C49 titanium disilicide [Cmcm] | LDA | density of electronic states g(E) within roughly 0.4 eV on either side of the Fermi level 0.281 states/eV per atom
Ta3Al5 [P4/mmm] | r2SCAN | density of electronic states g(E) within roughly 0.4 eV on either side of the Fermi level 0.404 states/eV per atom